Computed values

Within TM, NaAlAs (C2/m, No. 12) (remark: doubtful: it includes the strain energy of another functional's geometry) is found to have a formation energy per atom of -0.4 eV/atom.